{"compound": "Fd-3m La2Hf2O7(110) on F-43m YNiSb(110)", "method": "r²SCAN+rVV10 with HSE06 band edges", "VBM of La2Hf2O7 relative to YNiSb [eV]": -3.92, "CBM of La2Hf2O7 relative to YNiSb [eV]": 1.58}
{"compound": "I41/a SrMoO4(112) deposited on P-3m1 La2O3(0001)", "method": "r²SCAN+rVV10 with HSE06 band edges", "VBM of SrMoO4 relative to La2O3 [eV]": -1.46, "CBM of SrMoO4 relative to La2O3 [eV]": -1.55}
{"compound": "I4/mmm Sr2TiO4(001) on P-43m Cu3VSe4(100)", "method": "r²SCAN+rVV10 with HSE06 band edges", "VBM of Sr2TiO4 relative to Cu3VSe4 [eV]": -0.882, "CBM of Sr2TiO4 relative to Cu3VSe4 [eV]": 0.955}
{"compound": "Cmce Ta3I7(110) deposited on P63/mmc MoTe2(0001)", "method": "r²SCAN+rVV10 with HSE06 band edges", "VBM of Ta3I7 relative to MoTe2 [eV]": -0.115, "CBM of Ta3I7 relative to MoTe2 [eV]": -0.0809}